* V2O5, 2D sheet, +3% uniaxial strain along a shortest lattice vector: HSE06 VBM depth below vacuum 9.83 eV
* PtSe2, sheet, +4.8% biaxial strain in its plane: PBE VBM depth below vacuum 5.58 eV
* YCl3, 2D sheet: revTPSS VBM depth below vacuum 8.47 eV
* GeSe, 2D sheet, +1.5% biaxial strain in its plane: PBE VBM depth below vacuum 5.09 eV
* W3Se5S, 2D sheet: HSE03 (remark: doubtful) VBM depth below vacuum 5.58 eV
* GeSb2S2Te2, sheet, +0.8% biaxial strain in its plane: rVV10 (remark: doubtful) VBM depth below vacuum 6.38 eV
* CdI2, 2D sheet: rSCAN VBM depth below vacuum 6.74 eV
* PbO, 2D sheet, +1.5% biaxial strain in its plane: PBEsol VBM depth below vacuum 4.87 eV
* PbS, sheet, on the lattice of SnS: rev-vdW-DF2 VBM depth below vacuum 4.32 eV
* CrSnTe3, 2D sheet: HSE06 VBM depth below vacuum 5.13 eV
* CrOF, 2D sheet: r2SCAN VBM depth below vacuum 6.99 eV
* MoCrO6, 2D sheet: LDA (remark: doubtful) VBM depth below vacuum 8.77 eV
* GaAl2In3Se6, 2D sheet, +2.25% uniaxial strain along a shortest lattice vector, other dimensions held: LDA (remark: doubtful) VBM depth below vacuum 6.20 eV
* MoS2, 2D sheet, +1.6% uniaxial strain in its plane, at right angles to a shortest lattice vector: PBEsol VBM depth below vacuum 5.97 eV
* BiSbS3, 2D sheet: PBE (remark: doubtful) VBM depth below vacuum 6.19 eV
* ZnSnSe2, 2D sheet: r2SCAN (remark: doubtful) VBM depth below vacuum 5.52 eV
* ordered Cd0.5Zn0.5F2, 2D sheet, +3.6% uniaxial strain along a shortest lattice vector: LAK VBM depth below vacuum 9.11 eV
* CrOCl, sheet: RPBE+U VBM depth below vacuum 7.13 eV
* CrAsS4, 2D sheet, +2.25% biaxial strain in its plane: SCAN (remark: not the ground state) VBM depth below vacuum 6.50 eV
* MgSnO2, 2D sheet, -2% biaxial strain in its plane: LDA (remark: doubtful: it relaxed to a cell whose proportions differ from the given one's by over 8%) VBM depth below vacuum 5.32 eV
* SnSe2, sheet, on the lattice of ZrSe2: PBEsol VBM depth below vacuum 5.81 eV
* WS2, 2D sheet, +4.5% uniaxial strain along a shortest lattice vector, other dimensions held: LDA VBM depth below vacuum 5.74 eV
* HfSSe, sheet: PBEsol VBM depth below vacuum 5.70 eV
* In2Sc2SeTe5, 2D sheet: HSE06 (remark: doubtful: the step to a band edge, which was taken from another method's bands, may not hold here) VBM depth below vacuum 5.95 eV